{"formula": "C", "case": "B substitutional in a sheet, x_B = 3.12%", "xc": "DFT-PBE", "vertical height h between the lowest and highest atoms [Å]": 0.000, "average bond length at the dopant site (3 nearest neighbors) [Å]": 1.495, "relative variation of the area per atom [%]": 1.072}
{"formula": "orthorhombic Ga₂AlSb₃", "sg": "Imm2, orthorhombic", "xc": "DFT-PBEsol", "enthalpy of formation [eV/atom]": -0.13}